At the scalar-relativistic MP2 level, the isolated neutral Re–Os diatomic system (spin treatment: unrestricted, state: lowest found) (remark: less sure, as one determinant describes the pair poorly; unlike r2SCAN's) shows a net number of unpaired electrons at 1.8 Å of 1 and a net number of unpaired electrons at 2 Å of 1.